Within ωB97M-V//ωB97X-D3(BJ), gaseous C6H4I (SMILES Ic1[c]cccc1) (remark: not checked against measurements) is found to have an adiabatic electron affinity of 1.85 eV.

Within r2SCAN-D4//ωB97X-D3(BJ), gaseous SiH2Me (name: dihydrido(methyl)silicon) (remark: this method's mean absolute error is over its lab check's limit) is found to have an adiabatic electron affinity of 0.97 eV.

Within r2SCAN-D4//ωB97X-D3(BJ), gaseous CH3CHF (name: 1-fluoroethyl radical) (remark: this method's mean absolute error is over its lab check's limit) is found to have an adiabatic electron affinity of -0.14 eV.

Within B2GP-PLYP-D3(BJ)//ωB97X-D3(BJ), gaseous IrO(OH)2 (name: dihydroxooxoiridium) (remark: not checked against measurements; a ground state's spin is unsure) is found to have an adiabatic electron affinity of 1.72 eV and an anion vertical detachment energy of 2.89 eV.

Within PBE0-D3(BJ)//ωB97X-D3(BJ), gaseous 1,2,4,5-C6H2F4 (name: 1,2,4,5-tetrafluorobenzene) (remark: this method's mean absolute error is over its lab check's limit; the ion is at best metastable) is found to have an adiabatic electron affinity of -0.16 eV.

gaseous MoPhCl5 (name: pentachloro(phenyl)molybdenum) was studied in ωB97M-V//ωB97X-D3(BJ) (remark: not checked against measurements; far from the other functionals), where its adiabatic electron affinity equals 4.63 eV and its anion vertical detachment energy equals 4.88 eV.

Within r2SCAN-D4//ωB97X-D3(BJ), gaseous SnMe3(Me-amd) (name: (N,N'-dimethylacetamidinato)trimethyltin) (remark: not checked against measurements; the ion is at best metastable) is found to have an adiabatic electron affinity (the anion is rearranged) of -0.21 eV and an anion vertical detachment energy (the anion is rearranged) of 1.48 eV.

gaseous GeH3(CF3) (name: (trifluoromethyl)germane) was studied in B2GP-PLYP-D3(BJ)//ωB97X-D3(BJ) (remark: not checked against measurements; the ion is at best metastable), where its adiabatic electron affinity equals -0.42 eV and its anion vertical detachment energy equals 1.54 eV.

gaseous HfCp (name: (cyclopentadienyl)hafnium) was studied in CCSD(T)//ωB97X-D3(BJ) (remark: not checked against measurements; spin-contaminated; more diffuse functions might bind the anion more), where its adiabatic electron affinity equals 0.39 eV and its anion vertical detachment energy equals 0.35 eV.

Within B2GP-PLYP-D3(BJ)//ωB97X-D3(BJ), gaseous InMe3(thf) (name: trimethyl(tetrahydrofuran)indium) (remark: not checked against measurements; the ion is at best metastable; a dipole-bound anion wouldn't show in this basis) is found to have an adiabatic electron affinity (the anion is in loosely held pieces) of -0.18 eV.

Within B2GP-PLYP-D3(BJ)//ωB97X-D3(BJ), gaseous GaCl(NMe3) (name: chloro(trimethylamine)gallium) (remark: not checked against measurements; more diffuse functions might bind the anion more; the ion is at best metastable; a dipole-bound anion wouldn't show in this basis) is found to have an adiabatic electron affinity of -0.13 eV.

gaseous AlH(NMe3) (name: hydrido(trimethylamine)aluminium) was studied in ωB97M-V//ωB97X-D3(BJ) (remark: not checked against measurements; more diffuse functions might bind the anion more; the ion is at best metastable; a dipole-bound anion wouldn't show in this basis), where its adiabatic electron affinity (the anion is in loosely held pieces) equals -0.48 eV.

gaseous CF3COOH (name: trifluoroacetic acid) was studied in ωB97M-V//ωB97X-D3(BJ) (remark: the ion is at best metastable), where its adiabatic electron affinity equals -0.04 eV.

gaseous HfCpF3 (name: (cyclopentadienyl)trifluorohafnium) was studied in PBE0-D3(BJ)//ωB97X-D3(BJ) (remark: not checked against measurements; the ion is at best metastable; a dipole-bound anion wouldn't show in this basis), where its adiabatic electron affinity equals -0.11 eV.

gaseous Co(CO)(N2) (name: carbonyl(dinitrogen)cobalt) was studied in ωB97M-V//ωB97X-D3(BJ) (remark: not checked against measurements; spin-contaminated), where its adiabatic electron affinity equals 0.47 eV.

gaseous c-C5HF7 (name: 1,3,3,4,4,5,5-heptafluorocyclopentene) was studied in PBE0-D3(BJ)//ωB97X-D3(BJ) (remark: this method's mean absolute error is over its lab check's limit), where its adiabatic electron affinity equals 0.64 eV.

Within ωB97M-V//ωB97X-D3(BJ), gaseous GeEt3Cl (name: chlorotriethylgermane) (remark: not checked against measurements; the ion is at best metastable; a dipole-bound anion wouldn't show in this basis) is found to have an adiabatic electron affinity of -0.32 eV.

Within PBE0-D3(BJ)//ωB97X-D3(BJ), gaseous BH3(OH2) (name: aquatrihydridoboron) (remark: not checked against measurements; the ion is at best metastable; a dipole-bound anion wouldn't show in this basis) is found to have an adiabatic electron affinity (the anion is in loosely held pieces) of 0.13 eV.

gaseous tBu-dad (name: 1,4-di-tert-butyl-1,4-diazabutadiene) was studied in PBE0-D3(BJ)//ωB97X-D3(BJ) (remark: this method's mean absolute error is over its lab check's limit), where its adiabatic electron affinity equals 0.29 eV.

gaseous PH2(SiH3) (name: (silyl)phosphine) was studied in ωB97M-V//ωB97X-D3(BJ) (remark: not checked against measurements; the ion is at best metastable), where its adiabatic electron affinity equals -0.62 eV and its anion vertical detachment energy equals 0.62 eV.

gaseous CrI (name: chromium monoiodide) was studied in B2GP-PLYP-D3(BJ)//ωB97X-D3(BJ) (remark: not checked against measurements; a ground state's spin is unsure), where its adiabatic electron affinity equals 1.28 eV.

gaseous AlH2Me (name: dihydrido(methyl)aluminium) was studied in PBE0-D3(BJ)//ωB97X-D3(BJ) (remark: not checked against measurements), where its adiabatic electron affinity equals 0.27 eV and its anion vertical detachment energy equals 0.89 eV.

gaseous SiHFClBr (name: bromochlorofluorosilane) was studied in B2GP-PLYP-D3(BJ)//ωB97X-D3(BJ) (remark: not checked against measurements), where its adiabatic electron affinity equals 0.46 eV and its anion vertical detachment energy equals 2.62 eV.

Within ωB97M-V//ωB97X-D3(BJ), gaseous GeH(PMe3) (name: hydrido(trimethylphosphine)germanium) (remark: not checked against measurements) is found to have an adiabatic electron affinity of 0.32 eV.

Within CCSD(T)//ωB97X-D3(BJ), gaseous NbO(NH2) (name: amidooxoniobium) (remark: not checked against measurements; a ground state's spin is unsure) is found to have an adiabatic electron affinity of 1.04 eV and an anion vertical detachment energy of 1.20 eV.

Within B2GP-PLYP-D3(BJ)//ωB97X-D3(BJ), gaseous ZnH(NEtMe) (name: (ethylmethylamido)hydridozinc) (remark: not checked against measurements; the ion is at best metastable) is found to have an adiabatic electron affinity of -0.35 eV and an anion vertical detachment energy of 0.50 eV.

gaseous SiMe3I (name: iodotrimethylsilane) was studied in r2SCAN-D4//ωB97X-D3(BJ) (remark: not checked against measurements; the ion is at best metastable; a dipole-bound anion wouldn't show in this basis), where its adiabatic electron affinity (the anion is in loosely held pieces) equals -0.05 eV.

Within ωB97M-V//ωB97X-D3(BJ), gaseous Hf(OMe)3(CO) (name: carbonyltrimethoxohafnium) (remark: not checked against measurements) is found to have an adiabatic electron affinity of 0.69 eV.

gaseous Mo(CF3)Cl4 (name: tetrachloro(trifluoromethyl)molybdenum) was studied in ωB97M-V//ωB97X-D3(BJ) (remark: not checked against measurements), where its adiabatic electron affinity equals 4.43 eV.

Within ωB97M-V//ωB97X-D3(BJ), gaseous GeCl3(NHMe2) (name: trichloro(dimethylamine)germanium) (remark: not checked against measurements) is found to have an adiabatic electron affinity (the anion is in loosely held pieces) of 3.36 eV.

Within B2GP-PLYP-D3(BJ)//ωB97X-D3(BJ), gaseous AcOtBu (name: tert-butyl acetate) (remark: not checked against measurements; the ion is at best metastable) is found to have an adiabatic electron affinity (the anion is in loosely held pieces) of -0.15 eV and an anion vertical detachment energy (the anion is in loosely held pieces) of 3.01 eV.

gaseous W(iPr)Cl5 (name: pentachloro(isopropyl)tungsten) was studied in ωB97M-V//ωB97X-D3(BJ) (remark: not checked against measurements; far from the other functionals), where its adiabatic electron affinity equals 3.90 eV and its anion vertical detachment energy equals 4.16 eV.